amorphous-phase SiO2, one He atom, diffusion bottleneck of a single cell, in an Si7O7 ring, centered 2.12 Å from the closest atom of the guest-free glass, closest contact d(He–O) = 2.35 Å by r²SCAN+rVV10 (remark: not checked against measurements; a learned potential made the glass) → bottleneck energy of the easiest permeation path through the glass, relative to the permeant in vacuum 0.19 eV, migration energy Em (deepest site to the peak of the lowest-barrier path across the glass) 0.23 eV, permeation-barrier zero-point correction ΔE_ZPE 0.04 eV